Calculated properties

At the r2SCAN+rVV10 level, RbKCdCl4 [I4mm, tetragonal] shows a mean atomic volume of 30.1 Å^3/atom.

At the r²SCAN level, BaCaCu10 [Pmmm] shows a mean atomic volume of 15.7 Å^3/atom.